Within r2SCAN+rVV10, the added Ni atom (originally bonded to 3 Ni) carrying 2 Cl and 1 N2H4 on adatom on Ni(111) (1.30 nm² cell) (remark: a state may be metastable) is found to have a Bader charge of the Ni atom of 0.62 e, a total Bader charge of the ligands of -1.03 e, an outward displacement of the Ni atom of 0.15 Å, a length of the Ni atom's shortest bond to the surface of 2.35 Å and a number of the Ni atom's remaining bonds to the surface of 3.